First-principles data

orthorhombic Y6GaAl5 (#65) by DFT (r2SCAN) -> absorption cross section per unit volume of a small sphere in water from 400 to 700 nm 12 μm²/μm³, absorption cross section per unit volume of a small sphere in water from 700 to 1350 nm 2.7 μm²/μm³
La3Pt3Bi4 (I-43d) by r2SCAN+rVV10 -> absorption cross section per unit volume of a small sphere in water from 400 to 700 nm 12 μm²/μm³, absorption cross section per unit volume of a small sphere in water from 700 to 1350 nm 7.0 μm²/μm³
monoclinic CaAgZn11 (#12) by DFT (r2SCAN) -> absorption cross section per unit volume of a small sphere in water from 400 to 700 nm 10 μm²/μm³, absorption cross section per unit volume of a small sphere in water from 700 to 1350 nm 2.7 μm²/μm³
monoclinic Tl2Cu2SeS3 (#5) by DFT (r2SCAN) -> absorption cross section per unit volume of a small sphere in water from 400 to 700 nm 19 μm²/μm³, absorption cross section per unit volume of a small sphere in water from 700 to 1350 nm 7.0 μm²/μm³
hexagonal Ca2PtGe3 (#191) by DFT (r2SCAN) -> absorption cross section per unit volume of a small sphere in water from 400 to 700 nm 11 μm²/μm³, absorption cross section per unit volume of a small sphere in water from 700 to 1350 nm 10 μm²/μm³
Sc2PdSi3 (Cm) by DFT (r2SCAN) -> absorption cross section per unit volume of a small sphere in water from 400 to 700 nm 14 μm²/μm³, absorption cross section per unit volume of a small sphere in water from 700 to 1350 nm 4.8 μm²/μm³
orthorhombic Fe3Co (#65) by DFT (r2SCAN) -> absorption cross section per unit volume of a small sphere in water from 400 to 700 nm 15 μm²/μm³, absorption cross section per unit volume of a small sphere in water from 700 to 1350 nm 5.3 μm²/μm³
Mn3Rh (Immm) by DFT (r2SCAN) -> absorption cross section per unit volume of a small sphere in water from 400 to 700 nm 11 μm²/μm³, absorption cross section per unit volume of a small sphere in water from 700 to 1350 nm 3.9 μm²/μm³
Mg2Ag2Zn (C2/m) by DFT (r2SCAN) -> absorption cross section per unit volume of a small sphere in water from 400 to 700 nm 11 μm²/μm³, absorption cross section per unit volume of a small sphere in water from 700 to 1350 nm 4.0 μm²/μm³
tetragonal Cu3Au12Zn (#123) by DFT (r2SCAN) -> absorption cross section per unit volume of a small sphere in water from 400 to 700 nm 29 μm²/μm³, absorption cross section per unit volume of a small sphere in water from 700 to 1350 nm 1.2 μm²/μm³
Y2Al2SnSi (Amm2) by DFT (r2SCAN) -> absorption cross section per unit volume of a small sphere in water from 400 to 700 nm 12 μm²/μm³, absorption cross section per unit volume of a small sphere in water from 700 to 1350 nm 4.5 μm²/μm³
tetragonal PrRu2Ge2 (#139) by DFT (r2SCAN) -> absorption cross section per unit volume of a small sphere in water from 400 to 700 nm 17 μm²/μm³, absorption cross section per unit volume of a small sphere in water from 700 to 1350 nm 7.7 μm²/μm³
Sr2Mg2Ag15 (R-3m) by DFT (r2SCAN) -> absorption cross section per unit volume of a small sphere in water from 400 to 700 nm 44 μm²/μm³, absorption cross section per unit volume of a small sphere in water from 700 to 1350 nm 1.5 μm²/μm³
tetragonal Ba2Pd4SnSb3 (#115) by DFT (r2SCAN) -> absorption cross section per unit volume of a small sphere in water from 400 to 700 nm 28 μm²/μm³, absorption cross section per unit volume of a small sphere in water from 700 to 1350 nm 7.4 μm²/μm³
BaIr2GaGe (I4mm) by DFT (r2SCAN) -> absorption cross section per unit volume of a small sphere in water from 400 to 700 nm 16 μm²/μm³, absorption cross section per unit volume of a small sphere in water from 700 to 1350 nm 6.2 μm²/μm³
tetragonal Sc3CuGa2 (#123) by DFT (r2SCAN) -> absorption cross section per unit volume of a small sphere in water from 400 to 700 nm 14 μm²/μm³, absorption cross section per unit volume of a small sphere in water from 700 to 1350 nm 4.7 μm²/μm³
tetragonal Zn3Al (#123) by DFT (r2SCAN) -> absorption cross section per unit volume of a small sphere in water from 400 to 700 nm 6.2 μm²/μm³, absorption cross section per unit volume of a small sphere in water from 700 to 1350 nm 0.48 μm²/μm³
Zn3In3Ga8 (Immm) by DFT (r2SCAN) -> absorption cross section per unit volume of a small sphere in water from 400 to 700 nm 3.9 μm²/μm³, absorption cross section per unit volume of a small sphere in water from 700 to 1350 nm 1.2 μm²/μm³
Ti3Ru (Immm) by DFT (r2SCAN) -> absorption cross section per unit volume of a small sphere in water from 400 to 700 nm 11 μm²/μm³, absorption cross section per unit volume of a small sphere in water from 700 to 1350 nm 4.3 μm²/μm³
cubic Pr21Fe8C12Bi7 (#225) by DFT (r2SCAN) -> absorption cross section per unit volume of a small sphere in water from 400 to 700 nm 13 μm²/μm³, absorption cross section per unit volume of a small sphere in water from 700 to 1350 nm 6.2 μm²/μm³
cubic SrNi4In (#216) by DFT (r2SCAN) -> absorption cross section per unit volume of a small sphere in water from 400 to 700 nm 24 μm²/μm³, absorption cross section per unit volume of a small sphere in water from 700 to 1350 nm 3.8 μm²/μm³
Ca4Cu3Ga (Pmm2) by DFT (r2SCAN) -> absorption cross section per unit volume of a small sphere in water from 400 to 700 nm 40 μm²/μm³, absorption cross section per unit volume of a small sphere in water from 700 to 1350 nm 5.5 μm²/μm³
hexagonal YRh3B2 (#191) by DFT (r2SCAN) -> absorption cross section per unit volume of a small sphere in water from 400 to 700 nm 18 μm²/μm³, absorption cross section per unit volume of a small sphere in water from 700 to 1350 nm 3.8 μm²/μm³
rhombohedral SrYS2 (#166) by DFT (r2SCAN) -> absorption cross section per unit volume of a small sphere in water from 400 to 700 nm 18 μm²/μm³, absorption cross section per unit volume of a small sphere in water from 700 to 1350 nm 35 μm²/μm³
tetragonal Sr4InS5 (#79) by r2SCAN+rVV10 -> absorption cross section per unit volume of a small sphere in water from 400 to 700 nm 5.4 μm²/μm³, absorption cross section per unit volume of a small sphere in water from 700 to 1350 nm 1.3 μm²/μm³
NbV2 (Fd-3m) by DFT (r2SCAN) -> absorption cross section per unit volume of a small sphere in water from 400 to 700 nm 9.8 μm²/μm³, absorption cross section per unit volume of a small sphere in water from 700 to 1350 nm 3.1 μm²/μm³
YMn4B (P6/mmm) by DFT (r2SCAN) -> absorption cross section per unit volume of a small sphere in water from 400 to 700 nm 16 μm²/μm³, absorption cross section per unit volume of a small sphere in water from 700 to 1350 nm 5.6 μm²/μm³
hexagonal YZnIn (#187) by DFT (r2SCAN) -> absorption cross section per unit volume of a small sphere in water from 400 to 700 nm 16 μm²/μm³, absorption cross section per unit volume of a small sphere in water from 700 to 1350 nm 6.5 μm²/μm³
orthorhombic TaV3Mn4 (#47) by DFT (r2SCAN) -> absorption cross section per unit volume of a small sphere in water from 400 to 700 nm 10 μm²/μm³, absorption cross section per unit volume of a small sphere in water from 700 to 1350 nm 6.1 μm²/μm³
orthorhombic Pd3CuZn2 (#65) by DFT (r2SCAN) -> absorption cross section per unit volume of a small sphere in water from 400 to 700 nm 21 μm²/μm³, absorption cross section per unit volume of a small sphere in water from 700 to 1350 nm 5.4 μm²/μm³
tetragonal Ti2MnFePt2Ga2 (#115) by DFT (r2SCAN) -> absorption cross section per unit volume of a small sphere in water from 400 to 700 nm 12 μm²/μm³, absorption cross section per unit volume of a small sphere in water from 700 to 1350 nm 4.6 μm²/μm³
cubic TiCoRhAl (#216) by DFT (r2SCAN) -> absorption cross section per unit volume of a small sphere in water from 400 to 700 nm 7.6 μm²/μm³, absorption cross section per unit volume of a small sphere in water from 700 to 1350 nm 4.3 μm²/μm³